{"compound": "the gas-phase reaction Co(CO)2(NO)(thf) → Co(CO)(NO)(thf) + CO", "system": "thf: tetrahydrofuran", "method": "a collision-limit estimate on r2SCAN-D4//PBE0-D3(BJ)", "remark": "not checked against measurements; the functionals disagree widely; the program warned about an electronic state", "upper-limit estimate of log10(k∞ / s⁻¹) at T = 200 °C": 0.7, "upper-limit estimate of log10(k∞ / s⁻¹) at T = 300 °C": 3.7, "upper-limit estimate of log10(k∞ / s⁻¹) at T = 400 °C": 5.8}
{"compound": "near-surface O diffusion into the Si-terminated TaSi2(10-12) slab", "system": "weakest-bound atom of a 4.9 atoms/nm² O adlayer (5 per supercell), from its preferred adsorption site to its preferred subsurface site in the top 2.15 Å, others still adsorbed", "method": "RPBE + harmonic transition-state theory on rescaled rev-vdW-DF2 geometries and vibrations", "remark": "not checked against measurements; the saddle leads to a state with a displaced host atom", "log₁₀ k (T = 200 °C, k in s⁻¹)": -3.5, "log₁₀ k (T = 300 °C, k in s⁻¹)": -0.6, "log₁₀ k (T = 400 °C, k in s⁻¹)": 1.4}
{"compound": "NH2(a) → NH(a) + H(a) on the Ru(0001) facet", "method": "rev-vdW-DF2", "remark": "not checked against measurements", "ΔE_rxn (species adsorbed separately) [eV]": -0.68}
{"compound": "the reaction Ti(CH3CH(CH3)O)2(NH2)* + H* → Ti(CH3CH(CH3)O)(NH2)* + CH3CH(CH3)OH* on N/Ti-terminated TiN(100)", "method": "harmonic transition-state theory on optB88-vdW//rev-vdW-DF2", "remark": "the same calculation in rev-vdW-DF2 missed its lab check on barriers; the saddle is only one stage's, and another may be higher; DFT didn't follow the whole path", "200 °C forward rate constant per site at unit coverages, log10(k/s⁻¹)": -4.8, "300 °C forward rate constant per site at unit coverages, log10(k/s⁻¹)": -1.6, "400 °C forward rate constant per site at unit coverages, log10(k/s⁻¹)": 0.6, "base-10 logarithm of the per-site reverse rate constant in s⁻¹ at 300 °C and unit coverages": 10.1}
{"compound": "clean Si(001)-2×1, strained by +3.0% in its plane", "system": "reaction As (second layer) + Si (top layer) → As (top layer) + Si (second layer) (direct exchange between the top two layers; the two bonded atoms swap places directly, with no adatom or vacancy to help), 2.51 nm² cell", "method": "transition-state theory on RPBE//r2SCAN+rVV10", "remark": "not checked against measurements; a bare dimer is flat rather than buckled in some state; a higher saddle may lie on the way; a structure isn't fully relaxed; its electronic state is in doubt; on this stretched face a flat dimer may be lower", "log₁₀ of the first-order rate constant for barrier crossing at 400 °C, in s⁻¹": 4.4, "log₁₀ of the first-order rate constant for barrier crossing at 600 °C, in s⁻¹": 6.4, "log₁₀ of the first-order rate constant for barrier crossing at 800 °C, in s⁻¹": 7.6, "log₁₀ of the first-order rate constant for barrier crossing at 1000 °C, in s⁻¹": 8.5}
{"compound": "single Mo adatom on α-cristobalite SiO2(101) with 4.9 Si-CH3 per nm²", "system": "unreacted with the surface", "method": "DFT (PBEsol)", "remark": "the same calculation in r2SCAN+rVV10 missed its lab check; rests on an intact structure that is metastable against reacting with the surface", "energy gain on adsorption of an isolated atom, E(slab) + E(free atom) − E(adatom/slab) [eV]": 0.12}
{"compound": "gaseous Sn(SH)2", "system": "name: bis(sulfanyl)tin", "method": "ωB97X-D3(BJ)", "distance between the central Sn atom and a coordinating S atom [Å]": 2.400, "S–Sn–S valence angle [°]": 92}
{"compound": "β-N4Si3", "system": "silicon vacancy neighboring a carbon-on-silicon substitution, charge 0, spin 1, about C1 symmetry, nucleus: N with 1 N at 1.37 Å and 2 Si at 1.84 to 1.85 Å, 3.12 Å from the atom with the most spin", "method": "r2SCAN on HSE06 geometries", "remark": "the ground state is unsure; in a test radical the isotropic part was over 25% off the all-electron value", "¹⁴N isotropic hyperfine coupling constant [MHz]": 23.2, "¹⁴N anisotropic hyperfine constant b (A∥ = a + 2b) [MHz]": 12.7}
{"compound": "alpha-MoSi2", "space_group": "I4/mmm", "system": "zinc-on-molybdenum substitution", "method": "RPBE", "remark": "not checked against measurements", "minimum principal component of the elastic dipole tensor (positive = expansive) [eV]": 0.3, "second-largest principal component of the elastic dipole tensor (positive if the defect expands the lattice) [eV]": 7.1, "largest principal value of the elastic dipole tensor (positive for lattice expansion) [eV]": 7.1}
{"compound": "Al2Lu", "space_group": "Fd-3m", "system": "aluminum vacancy", "method": "RPBE + dilute-defect thermodynamics", "remark": "not checked against measurements", "low-T effective defect formation energy, E_f^eff, for the on-stoichiometry crystal [eV]": 1.48}
{"compound": "amorphous In-Ga mixed oxide with a molar In-to-Ga ratio of 2:1", "system": "O vacancy (charge +1; the missing O was bonded to 4 In; nearest metals In at 2.1 Å, In at 2.2 Å, In at 2.4 Å, In at 2.5 Å and Ga at 3.4 Å)", "method": "LAK on r2SCAN geometries", "remark": "not checked against measurements; a learned potential made the glass; it may ionize in a larger cell; this form is never the stable one in HSE06", "standard deviation σ of the entire In, Ga and H hyperfine pattern in ESR [mT]": 175.8, "rms width of the whole ESR spectrum from In, Ga and H hyperfine coupling with the dominant nucleus omitted [mT]": 82.8, "spin PR (fraction of the ~180-atom supercell)": 0.105}
{"compound": "cleavage of one Al–Br bond in adsorbed Al(CH3CH(CH2)CH3)Br2 to give adsorbed Al(CH3CH(CH2)CH3)Br and Br on Al-terminated Al3Ti(110)", "method": "r2SCAN+rVV10//rev-vdW-DF2", "remark": "this method puts whole depositions too far uphill", "ΔE_rxn (species adsorbed separately) [eV]": 0.12}
{"compound": "bare Co(0001)", "system": "reaction Ru(EtCp)2 → Ru(EtCp)* + EtCp* (Ru(EtCp)2 = bis(ethylcyclopentadienyl)ruthenium) at a full inhibitor layer of aniline (bound by aniline → C6H6N* + ½ H2; 2.0 per nm²), less one molecule per cell,, 1.47 nm² cell, gas at 10 Pa", "method": "transition-state theory on rev-vdW-DF2//r2SCAN+rVV10", "remark": "not checked against measurements; from a constrained structure, not a true saddle; the top may be a constrained point on the way into the layer; with estimated vibrations", "log10 of the surface reaction rate constant relative to the adsorbed state, k in s⁻¹, T = 250 °C": 9.2}
{"compound": "ScAl7N8", "space_group": "Cm", "system": "Ta on Al's site, an ordered alloy, on the 2a site with 4 N neighbours at a mean 1.91 Å", "method": "r2SCAN meta-GGA", "remark": "the spin is unsure", "no. of unpaired e⁻ (charge +2)": 0.0, "no. of unpaired e⁻ (charge +1)": 1, "no. of unpaired e⁻ (charge -2)": 2, "on-site magnetic moment of Ta in the +1 charge state, integrated over the PAW sphere [μ_B]": 0.61, "on-site magnetic moment of Ta in the -2 charge state, integrated over the PAW sphere [μ_B]": 0.76}
{"compound": "In-Ta co-doped m-HfO2 (P21/c), 12.5 cat% In and 12.5 cat% Ta", "system": "unstressed, disorder represented by a single Hf24In4Ta4O64 quasirandom cell", "method": "DFT-LDA", "remark": "not checked against measurements", "shortest cell edge in the pseudocubic setting [Å]": 5.044, "middle pseudocubic lattice parameter [Å]": 5.139, "pseudocubic long-axis length [Å]": 5.207}
{"compound": "Mo deposition on an Mo(110) substrate by thermal ALD with sequential exposures to MoO2I2 and then CH3CH2OH", "system": "doses: 10 Pa for 2 s then 100 Pa for 10 s, with 5 s purges", "method": "a mean-field microkinetic model on optB88-vdW//rev-vdW-DF2 (worse than guessing on published processes)", "remark": "this model missed its lab check; saturation is unsure, as dense layers rebuild the surface; no growth of Mo, with solid MoO2 favoured; that may be false, as this functional puts deposition too far uphill", "net GPC (Mo, 100 °C) [atoms/nm²]": 0.00, "net GPC (Mo, 300 °C) [atoms/nm²]": 0.00, "net GPC (Mo, 400 °C) [atoms/nm²]": 0.00}
{"compound": "clean Cu(111)", "system": "ordered monolayer of the thiol C11H24S (R-SH → RS* + ½ H2, R = undecyl), surface density 4.55 molecules per nm², 1 in each cell", "method": "rev-vdW-DF2", "remark": "this kind of calculation missed its lab check; without the metal adatoms that real thiolates bind; such changes were mostly too negative", "WF shift vs. uncoated substrate [eV]": -1.17}
{"compound": "reaction of H3O⁺(aq) with the B2O3 model cluster B(OH)2-OB(OH)2 that hydrolyzes the B–O bond", "system": "extra explicit waters: 3, etchant: 1 M, mechanism: associative", "method": "ωB97M-V/SMD//B3LYP-D4", "remark": "this method missed its lab check; probably too high, as the hydronium must stay beside the bond", "ΔEel(separated reactants → product complex) [kJ mol⁻¹]": -39.3}
{"compound": "InGaZnO4 (amorphous)", "system": "reaction Ga-O + H2 → Ga-H + H-O of one molecule with one Ga-O bond, avg. over 3 typical bond sites", "method": "rev-vdW-DF2 on r2SCAN+rVV10 geometries", "remark": "the same calculation in r2SCAN+rVV10 missed its lab check on reaction energies; a learned potential made the glass; the search is unsure in glasses with a metal; reducing the cations instead may be far more favourable; at some sites the attacked bond doesn't fully break", "energy of reaction from the separated gas molecule and glass, negative when energetically favored [eV]": 0.99}
{"compound": "orthorhombic antipolar ZrO2 (space group No. 61, Pbca) containing gadolinium on 6.25% of its cation sites and charge-balancing oxygen vacancies on 1.56% of its O sites", "system": "-1% biaxial strain relative to the polar phase's (111) plane, lowest-energy orientation for this phase, one Zr30Gd2O63 SQS cell", "method": "r2SCAN+rVV10", "remark": "not checked against measurements", "energy above the polar Pca2_1 film [meV per formula unit]": -7.7}
{"compound": "NTa", "space_group": "P-6m2", "system": "vacancy-mediated migration of cobalt, on the Ta sublattice, in a pair with one Ta vacancy", "method": "RPBE on r2SCAN geometries", "remark": "not checked against measurements; activation energies built on it missed their lab check", "activation energy for migration within the (001) plane [eV]": 2.81, "upper-bound activation energy for migration in three dimensions [eV]": 3.83, "maximum saddle-point energy of the dopant-moving jumps, with the lowest dopant–vacancy pair as zero [eV]": 1.38}
{"compound": "hydroxylated (-111) surface of monoclinic ZrO2, with 4.5 bridging OH groups per nm²", "system": "reaction C3H9OSi* + H2 → C3H10OSi + H* at a full inhibitor layer of (dimethylamino)trimethylsilane (bound by SiMe3(NMe2) + H* → SiC3H9* + C2H7N; 3.0 per nm²), simulation cell cross-section 1.33 nm²", "method": "r2SCAN+rVV10", "remark": "this method missed its lab check on layers' densities and losses; a higher saddle may lie on the way; a lower path may exist", "activation energy Ea referenced to the adsorbed state [eV]": 1.13, "ETS relative to the separated reactants [eV]": 1.10}
{"compound": "AlAs4In3", "space_group": "P-43m", "system": "tungsten-on-indium substitution, chemically ordered alloy", "method": "r2SCAN+rVV10", "Q_Bader(W), q = +2 [e]": 1.06, "Q_Bader(W), q = +1 [e]": 1.00}
{"compound": "V_O-2H complex in a-InGaZnO with In:Ga:Zn = 3:1:1", "method": "HISS", "remark": "a learned potential made the glass; not checked against measurements", "standard deviation of the minimum single-jump activation energy across sites (H hopping among metals, charge 0) [eV]": 0.28, "standard deviation across sites of the minimum single-step activation energy for 2 M–H → M–H + OH (M = metal, q = 0) [eV]": 0.45}